Compound & Space group & Theory & Remark & Result \\
\hline
triclinic Fe₅Ti₃O₁₂ & P1 & r2SCAN+U & the magnetic order is undecided & net spin moment 0.20 Bohr magnetons per atom \\
triclinic Na₃FeO₃ & P1̄ & DFT (r2SCAN) & - & calculated smallest valence-to-conduction band separation at the same k-point 2.23 eV \\
cubic strontium hexafluorotitanate & Fm3̄m & r2SCAN0 & - & formation energy from the elements -4.03 eV/atom \\
tetragonal AcCrAsF & P4/nmm & DFT (r2SCAN) & - & site magnetic moment (max.) 3.54 μB; μ0M 0.00 T; magnitude of the spin polarisation P at the Fermi energy 0.0 %; energy of the lowest non-ferromagnetic order relative to the ferromagnetic state -621 meV per magnetic atom \\